perovskite SrTiO3 with 2 Na for Sr and 2 Ta for Ti in 8 formula units (one quasi-random cell, stress-free) was studied in HSE06 on r2SCAN+rVV10 geometries (remark: not checked against measurements), where its total energy minus the combined energy of 0.75 SrTiO3 and 0.25 NaTaO3, each in the perovskite structure equals 48.1 meV per formula unit.